formula & space group & functional & calculated band gap [eV] \\
\hline
HfMo6S14Br6Cl6 & R-3m, rhombohedral & HSE06 & 2.89 \\
ordered Mg0.8Cd0.2Te & I-4m2, tetragonal & HSE06+D3 & 3.01 \\